First-principles data

At the MN15 level, Zn2SnGeP4 (I-4, No. 82) (+1.2% shear deformation between [100] and [001]) shows a theoretical bandgap of 3.15 eV.

According to r²SCAN, Hf2ZrAlC4 (hafnium zirconium aluminum carbide) (Pmmm, No. 47) has a heat of formation of -0.64 eV atom⁻¹.

At the r²SCAN level, CMo2 (P-3m1) (+1.5% biaxial strain in the (10-10) plane, other dimensions held) (remark: without LO-TO splitting) shows a maximum zone-center phonon frequency (no LO-TO splitting) of 588 cm^-1.

According to PET-OMAD-S (machine-learned potential), RbIn4I5 (rubidium indium iodide) (I4/m, No. 87) (+2.25% biaxial strain parallel to (001)) has a mean atomic volume of 42.5 Å³/atom.

At the HSE level, YCo3B2 (P6/mmm) (on the lattice of ScCo3B2) shows a theoretical bandgap of 0.00 eV. When unstrained YCo3B2 (P6/mmm) is measured, the band gap is 0 eV (a metal, no gap).

At the LDA level, LiInS2 (lithium indium sulfide) (P3m1, No. 156) shows a m_e* of 0.55 m0.

At the PET-OMAD-S (machine-learned potential) level, Ba6ZrSe8 (barium zirconium selenide) (Fm-3m, No. 225) shows a Voigt–Reuss–Hill shear modulus of 20.35 GPa, a VRH-averaged elastic modulus E of 51.78 GPa, an elastic constant C11 of 81.14 GPa, an elastic constant C12 of 16.30 GPa, an elastic constant C44 of 14.76 GPa and a Poisson's ratio from the Hill-averaged bulk and shear moduli of 0.272.

At the HSE level, CsAgCdO2 (cesium silver cadmium oxide) (C2/m, No. 12) shows a mean atomic volume of 21.1 Å³/atom.